First-principles data

With r²SCAN, we obtain for LaAsO3 (P21/m) an elastic constant (C46) of 16.2 GPa. With r²SCAN, we obtain for orthorhombic Hf2Mo3Al4 (Fmmm, no. 69) an absorption of a small sphere in water (400 to 700 nm) of 11 μm²/μm³ and an absorption of a small sphere in water (700 to 1350 nm) of 4.2 μm²/μm³.